First-principles data

With r2SCAN0, we obtain for rhombohedral Al$_{2}$O$_{4}$Zn (#148) a ΔH$_{f}$ of -2.9 eV atom⁻¹. Experimentally, Al2O4Zn (cubic, Fd-3m) has a formation enthalpy of -2071.1 kJ/mol (298 K).

Calculations on orthorhombic Se$_{2}$TeY$_{2}$ (#71) with r²SCAN yield a ΔH$_{f}$ of -2.0 eV atom⁻¹.